First-principles data

amorphous multicomponent oxide with In, Ga and Zn cations in a mole ratio of 1:2:1, O atom (bonded to 1 In, 1 Ga and 1 Zn; 2.82 Å from the defect) at interstitial H (charge +1; as a hydroxyl; nearest metals In at 2.6 Å, Zn at 2.7 Å, In at 2.8 Å, Zn at 2.9 Å and In at 3.0 Å) by HSE06 on r2SCAN geometries (remark: such values missed their lab check; a learned potential made the glass) -> nuclear quadrupole coupling constant C_Q of ¹⁷O 4.77 MHz
Si-O bond-breaking reaction in wet etching of As-doped oxide (modeled as a Si(OH)₃-OAs(OH)₂ cluster) by aqueous H₂PO₄⁻, 3 further explicit waters, etchant at 1 mol/L, associative path by LC-ωPBE-D3(BJ)/SMD//B3LYP-D4 (remark: this method missed its lab check) -> ΔG‡ at 25 °C (maximum rise in G from the reactants or any prior minimum) 51.9 kJ/mol, log10 of the Eyring rate constant per bond (s⁻¹) at 25 °C and 1 M etchant 3.7
the reaction CH2NH* → CH2* + NH* on Al-terminated NiAl(100) by RPBE//rev-vdW-DF2 -> reaction barrier measured from the adsorbed reactant 1.42 eV, ETS relative to the gas-phase reactant -0.72 eV
Ga₃AlP₄ (P4̄3m, No. 215), substitutional I impurity at the P site, an ordered alloy by r2SCAN -> Bader charge on I for defect charge state q = +2 -0.52 e, Bader charge on I for defect charge state q = 0 -0.59 e
reaction Ru(acac)(CO)* → Ru(acac)* + CO* on Al/Ru-terminated RuAl(110), acac: acetylacetonate by optB88-vdW//rev-vdW-DF2 (remark: the same calculation in rev-vdW-DF2 missed its lab check) -> reaction barrier measured from the adsorbed reactant 0.50 eV
SiH₃CH₃* → CH₃* + SiH₃* step on Si-terminated Mo₃Si(110) already holding 3.7 N(CH₃)₂* per nm², 1.35 nm² cell by rev-vdW-DF2 (remark: the layer rearranges into a higher form than its reference, and a lower one may exist; the search may have missed a lower arrangement of the layer) -> transition-state C–Si bond length for the bond being broken 2.27 angstrom, magnitude of the imaginary frequency at the transition state in the rigid-slab approximation 304 cm⁻¹, q_ads(TS), net Bader charge -0.64 e, zero-point energy correction to the forward activation energy -0.04 eV
Al8SbAs7 (F-43m), interstitial Ru, an ordered alloy by DD-RSH-CAM (remark: a lower state may be missing; this method missed its lab check on levels) -> zero-phonon energy for electron capture at a centre of charge +1 1.05 eV, dFC (electron capture, initial charge state +1) 0.16 eV, average vibrational quantum for electron capture by a centre of charge +1 34 meV, lower-bound estimate of the Huang–Rhys parameter S for electron trapping in charge state +1 4.7, classical ΔEb for nonradiative electron capture at charge +1 1.24 eV, luminescence peak if a centre of charge +1 captures an electron radiatively 0.89 eV
Mg-substituted m-phase ZrO₂ (P21/c) with a Mg cation fraction of 6.25% and a compensating O-vacancy fraction of 3.12%, clamped to the polar phase's (001) plane at 0% biaxial strain, in its own lowest orientation, one quasi-random Zr30Mg2O62 cell by PBEsol (remark: not checked against measurements; the polar phase is strongly distorted) -> ΔE vs. polar Pca21 film -46.8 meV per formula unit
Ir in place of one Rh atom 5.2 Å below the Rh(110) surface by RPBE on rescaled rev-vdW-DF2 geometries (remark: the same calculation in rev-vdW-DF2 missed its lab check on pure metals) -> reaction energy ΔE for host + Ir(s) → Ir-substituted host + Rh(s) -0.06 eV
ScN (Fm-3m), in tension along [110], other stresses relaxed by r2SCAN -> minimum phonon frequency over q-points commensurate with a small supercell at a tensile strain of 5% (excluding acoustic modes at Γ, imaginary given as negative) 4.33 THz
non-crystalline In₂O₃, O atom (bonded to 3 In; 3.32 Å from the defect) at interstitial H (charge -1; as H on metal; nearest metals In at 1.7 Å, In at 2.2 Å, In at 2.6 Å, In at 2.8 Å and In at 2.9 Å) by r2SCAN (remark: not checked against measurements; a learned potential made the glass; usually not the lowest form at this charge; without the cell's charged background, about 0.2 eV higher per unit of positive charge; with the core hole its sign may differ) -> initial-state contribution to the O 1s binding energy shift from the average over O atoms in the defect-free film -0.07 eV, O 1s binding energy shift without final-state effects, relative to the same atom in the absence of the defect -0.11 eV
amorphous multicomponent oxide with In, Ga and Zn cations in a mole ratio of 5:1:6, Zn atom (bonded to 4 O; 2.31 Å from the defect) at interstitial H (charge -1; as a hydroxyl; nearest metals Zn at 2.3 Å, Zn at 2.6 Å, In at 2.7 Å, In at 2.9 Å and In at 2.9 Å) by r2SCAN (remark: such values missed their lab check; a learned potential made the glass; it may ionize in a larger cell; metals trap two of the electrons, and in HSE06 such forms are almost never as stable as charge +1; includes a lasting rearrangement of the glass) -> C_Q (e²qQ/h) of ⁶⁷Zn -17.7 MHz, asymmetry ηQ of the quadrupole coupling tensor 0.15
interstitially incorporated Ir in amorphous GeS₂, charge -1, mean over cells' lowest sites by r2SCAN (remark: a learned potential made the glass; the guest binds to a flaw of the glass in some cells) -> Ir Bader charge 0.03 e, M_tot 0.0 μB
wurtzite AlN, complex formed by a substitutional Be impurity at the Al site and a substitutional O impurity at the N site, charge 0, atom: Be with 3 N at 1.72 Å, part of the defect by HSE06 ΔSCF on r2SCAN geometries (remark: such values missed their lab check, which had only other elements) -> Be 1s core-level binding energy shift relative to substitutional Be on the Al site in charge state -1 0.91 eV
a shorted capacitor of polar (Pca21) Hf0.5Zr0.5O2 (111) between Rh(111) electrodes, 6 cation planes thick, ordered alloy, fcc Rh strained to fit the film, abrupt single-domain model, polarization counted from cubic fluorite, with 1/2 H added for each outermost cation at its top interface, at the bottom electrode by PBEsol with a finer k-mesh on r2SCAN+rVV10 geometries (remark: the same calculation in r2SCAN+rVV10 missed its lab check; includes any change in the interface's bonding) -> Φn(P away from electrode) − Φn(P toward electrode) -0.10 eV
Si2N2O (Cmc21), interstitial Cr, in the lowest form on its migration path by PBEsol (remark: a rival form or path lies close; not checked against measurements) -> relaxation volume in charge state +2 with the Fermi level at the valence band maximum -10.2 Å^3, ΔV_rel (q = +2, EF = EC) 10.6 Å^3
gas-phase dissociative ionization e⁻ + CoH(iPr-amd) → CoH⁺ + iPr-amd + 2 e⁻, iPr-amd: N,N'-diisopropylacetamidinato by B2GP-PLYP-D3(BJ)//ωB97X-D3(BJ) (remark: not checked against measurements) -> thermodynamic threshold (T = 0 K) 11.74 eV
monoclinic ZrO₂, substitutional Pd impurity at the Zr site, charge -1, spin 1/2, about C1 symmetry, nucleus: Zr with 7 O at 2.00 to 2.32 Å, 3.94 Å from the atom with the most spin by HSE06 (remark: not checked against measurements) -> ⁹¹Zr nuclear quadrupole coupling constant (NQCC) -31.8 MHz, asymmetry of the EFG tensor 0.36
non-polar orthorhombic (Pbcn) ZrO2 with S on 3.12% of the anion sites, stress-free, Zr32O62S2 cell by PBEsol (remark: not checked against measurements) -> smallest pseudocubic lattice constant 5.053 angstrom, intermediate edge length of the pseudocubic cell 5.200 angstrom, longest cell edge in the pseudocubic setting 5.626 angstrom
a single Co adatom at a B step (with a triangular microfacet) of Pd(111) by transition-state theory on RPBE with PBEsol's prefactor (remark: the same calculation in r2SCAN+rVV10 missed its lab check on barriers; the adatom is metastable, as it's lower once it enters or rearranges the surface; the slab's magnetism may be an artefact; only a scale, as the barrier is under 3 kT) -> terrace hopping rate per path at 250 °C 1.7e+11 s⁻¹, terrace hopping rate per path at 400 °C 3.2e+11 s⁻¹
aqueous oxidation of the Si-H bond of SiH-H on an edge of a ten-atom cage cut from silicon and capped with H, as on a (100) face (a cluster model of silicon) by peracetic acid with HF, 3 further explicit waters, etchant at 1 mol/L, its parts already together, one-step oxidation by LC-ωPBE-D3(BJ)/SMD//B3LYP-D4 (remark: this method missed its lab check; the change with temperature is unreliable) -> log10(k_Eyring/s⁻¹) per bond at 80 °C with 1 mol/L pre-associated etchant -10.9
4H-SiC, substitutional Pt impurity at the Si site, 4H polytype, charge 0, spin 1, on the hexagonal site of Si, about Cs symmetry, nucleus: C with 4 Si at 1.88 to 1.89 Å, 4.75 Å from the atom with the most spin, mean of 2 alike by PBEsol on HSE06 geometries (remark: the ground state is unsure) -> isotropic ¹³C hyperfine coupling constant 6.64 MHz, ¹³C anisotropic hyperfine parameter b (A∥ = a + 2b) 1.17 MHz, spin-up minus spin-down electron count in the atom's Voronoi cell 0.022 electrons
α-cristobalite SiO2(101) with 4.9 single silanols per nm², band of the antisymmetric N-C stretch of CH3 bonded to N (mixed with the rock of CH3 bonded to N; 3 modes per cell) at the reacting site before the step O-Mo(NMe2)3* → O-MoH(NMe2)2* + MeN=CH2 (earlier: Mo(NMe2)4 binds at O-H and loses NMe2 as HNMe2), 1.6 nm² cell by r2SCAN+rVV10 (remark: such values missed their lab check in r2SCAN+rVV10) -> intensity-weighted mean harmonic frequency 1166 cm⁻¹
gaseous AuMe(PMe3), name: methyl(trimethylphosphine)gold by binary-encounter-Bethe (BEB) theory on G0W0 levels//ωB97X-D3(BJ) (remark: not checked against measurements) -> peak electron-impact TICS 24.6 Å², electron energy at the ionization cross section maximum 70 eV
InGaZnO₄ (amorphous, low density, 5.24 g/cm³), Zn atom (neighbours O at 1.94, 1.98, 2.00 and 2.09 Å; nearest metal Zn at 3.26 Å; 4.59 Å from the defect) at an O vacancy holding one H (charge 0; as H on metal; the missing O was bonded to 2 Ga and 1 Zn; nearest metals Ga at 2.1 Å, Ga at 2.5 Å, Zn at 2.7 Å, Ga at 3.4 Å and In at 3.4 Å) by LAK on r2SCAN geometries (remark: a learned potential made the glass; this form is never the stable one in HSE06) -> spin-up minus spin-down s-electron count in the atomic PAW sphere 0.003 electrons, atomic p spin population (PAW sphere) 0.003 electrons, d-projected spin population within the atomic PAW sphere 0.002 electrons
TiC (Fm3̄m, No. 225), neutral Ti vacancy by RPBE on r2SCAN geometries (remark: not checked against measurements; the vacancy reconstructs) -> formation energy referenced to bulk Ti 5.31 eV
SiO2 on GaN(1-100), Ga atom (bonded to 3 N at 1.99 to 2.02 Å; 0.0 Å from the defect's centre; 0.6 Å into the GaN from the interface) at a Ga dangling bond (backed by three N) (charge 0; spin moment 1 μB; 0.6 Å into the GaN from the interface) in a stack by r2SCAN ΔSCF on HSE06 geometries (remark: atoms' shifts narrowly missed their lab check; one small model of the interface; the mean of any spin-split line) -> XPS binding-energy shift of Ga 2p from the same atom's defect-free value 0.12 eV
diamond cubic Si, complex formed by Al on a lattice site and Sn on a lattice site, net spin 1 μB at charge 0 and 0 μB at charge -1 by HSE06 (remark: the pair isn't bound at some charges; such values missed their lab check) -> effective vibrational quantum ħΩ at charge 0 along the generalized coordinate Q between charge states 0 and -1 23 meV, Franck–Condon shift dFC in charge state -1, from the geometry of charge state 0 0.15 eV, Huang–Rhys factor in charge state -1, starting from the geometry of charge state 0 5.3, effective vibrational quantum ħΩ at charge -1 along the generalized coordinate Q between charge states 0 and -1 28 meV, emission linewidth at 0 K for electron capture by the 0 charge state 0.15 eV
monoclinic HfO2 (P21/c), Br on O's site, charge +2, spin 1/2, on the O site with 3 Hf at a mean 2.08 Å, about C1 symmetry, nucleus: Br with 2 O at 2.34 to 2.55 Å and 4 Hf at 2.52 to 3.00 Å, part of the defect, 2.34 Å from the atom with the most spin by r2SCAN on HSE06 geometries (remark: this charge is never the stable one) -> ⁷⁹Br nuclear quadrupole coupling constant (NQCC), eQV_zz/h 225 MHz, spin-up minus spin-down electron count in the atom's Voronoi cell 0.287 electrons
oxygen vacancy near the interface between nitrided SiO₂ and the polar faces of 4H-SiC, 0.4 Å into the amorphous SiO2 from interface 1, the Si face, (0001), of 4H-SiC against nitrided SiO2, total charge +1, reaction: Si-H-Si → Si-Si + H on a nearby anion by r2SCAN + transition-state theory with a kT/h prefactor (remark: one path at one site in one model; not checked against measurements) -> decadic logarithm of the forward rate constant in 1/s, corrected for zero-point energy, at 125 °C -8.9, decadic logarithm of the forward rate constant in 1/s, corrected for zero-point energy, at 400 °C 0.3, log10(k_rev/s⁻¹) with zero-point energy correction at 125 °C 0.4, log10(k_rev/s⁻¹) with zero-point energy correction at 400 °C 5.8
(0001) face of beta-Si₃N₄ bearing 6.0 NH₂ and 6.0 NH species per square nanometre, N atom (in C4H12N2Sb; bonded to 2 C and Sb; one of 2 alike) of the adsorbed product of the step N-H* + Sb(NMe2)3 → N-Sb(NMe2)2* + HNMe2, coverage 0.67 per nm² by r2SCAN ΔSCF on r2SCAN+rVV10 geometries (remark: its lab check passed, but had no case like this; the product may have lower forms; less sure, as electrons probably drifted into a level that the hole pulls down) -> EB(N 1s) (adsorbate-free surface E_vac = 0, calibrated to one experimental line) 402.23 eV, N 1s CLS relative to the substrate component 1.81 eV, core-hole screening contribution to the N 1s BE shift relative to the substrate signal 0.28 eV
the reaction HCOOH* → HCO* + OH* on Mo(321) precovered with 3.0 (CH3)3CN per nm², 1.67 nm² cell by harmonic transition-state theory on rev-vdW-DF2 (remark: this method missed its lab check on clean surfaces' barriers; the layer rearranges into a lower form than its reference; the layer has a lower arrangement that the search missed; counts from the reactant's rearranged layer; the top may be too high, as its layer is in a higher form than the reactant's; the search may have missed a lower arrangement of the layer) -> 200 °C forward rate constant, log10(k/s⁻¹) 9.6, 300 °C forward rate constant, log10(k/s⁻¹) 10.2, 400 °C forward rate constant, log10(k/s⁻¹) 10.7